Simulation summary

| Compound | System | Method | Remark | E_form using NH₃ gas and H₂ gas as references [eV] |
|---|---|---|---|---|
| NH₂ adsorbate on Rh(111) precovered with acetylacetonate (acac) at an areal density of 1.3 nm⁻² | 1.57 nm² cell, acac: acetylacetonate | optB88-vdW//rev-vdW-DF2 | the same calculation in rev-vdW-DF2 missed its lab check on clean surfaces | -0.51 |